DFT results

triclinic Ba₄SbAs₃ (space group P1) by vdW-DF-cx (remark: doubtful: it includes the strain energy of another functional's geometry) -> alloy formation enthalpy from the C2/m parent compounds BaSb and BaAs 17.34 meV atom⁻¹